[r2SCAN-D4//ωB97X-D3(BJ)] the gas-phase dissociative electron attachment e⁻ + Si(vinyl)F3 → Si(vinyl)F2 + F⁻ (remark: not checked against measurements): thermochemical threshold Eth(0 K) = 3.55 eV
[r2SCAN-D4//ωB97X-D3(BJ)] gas-phase dissociative electron attachment e⁻ + Si(nBu)Cl2 → Si(nBu)Cl + Cl⁻ (remark: not checked against measurements): thermochemical threshold Eth(0 K) = 0.09 eV
[r2SCAN-D4//ωB97X-D3(BJ)] the gas-phase ion-pair formation e⁻ + InMe2(OSiMe3) → InMe2⁺ + OSiMe3⁻ + e⁻ (remark: not checked against measurements): thermochemical threshold Eth(0 K) = 7.11 eV
[B2GP-PLYP-D3(BJ)//ωB97X-D3(BJ)] gas-phase dissociative ionization e⁻ + Ga(SiMe3)Cl2 → Ga(SiMe3)Cl⁺ (rearranged) + Cl + 2 e⁻ (remark: not checked against measurements): thermochemical threshold Eth(0 K) = 9.69 eV
[B2GP-PLYP-D3(BJ)//ωB97X-D3(BJ)] e + InCl2Br → Br + InCl2+ + 2e (dissociative ionization, gas phase) (remark: not checked against measurements): thermochemical threshold Eth(0 K) = 11.28 eV
[ωB97M-V//ωB97X-D3(BJ)] dissociative attachment process e + BHF2 → H⁻ + BF2 in the gas phase (remark: not checked against measurements): thermochemical threshold Eth(0 K) = 3.90 eV
[ωB97M-V//ωB97X-D3(BJ)] ionizing electron–Co(SiCl3)(CO) collision in the gas phase that yields the Co(CO) cation, a neutral SiCl3 fragment and 2 free electrons (remark: not checked against measurements): thermochemical threshold Eth(0 K) = 9.74 eV
[B2GP-PLYP-D3(BJ)//ωB97X-D3(BJ)] gas-phase reaction e + YFCl2 → YFCl + Cl⁺ + 2e (remark: not checked against measurements): thermochemical threshold Eth(0 K) = 18.12 eV
[ωB97M-V//ωB97X-D3(BJ)] electron-induced heterolytic cleavage BBr2 → BBr⁺ + Br⁻ in the gas phase (remark: not checked against measurements): thermochemical threshold Eth(0 K) = 9.08 eV
[ωB97M-V//ωB97X-D3(BJ)] the gas-phase dissociative electron attachment e⁻ + c-C4H2F4 → C4H2F3⁻ (SMILES F[C]1C=CC1(F)F) + F, parent molecule: 3,3,4,4-tetrafluorocyclobutene (remark: not checked against measurements): thermochemical threshold Eth(0 K) = 3.79 eV
[PBE0-D3(BJ)//ωB97X-D3(BJ)] gas-phase dissociative electron attachment e⁻ + SiMe2(NH2) → SiMe2⁻ + NH2 (remark: not checked against measurements): thermochemical threshold Eth(0 K) = 2.99 eV
[CCSD(T)//ωB97X-D3(BJ)] the gas-phase dissociative ionization e⁻ + AlMe(AsH3) → AlMe⁺ + AsH3 + 2 e⁻ (remark: not checked against measurements): thermochemical threshold Eth(0 K) = 7.90 eV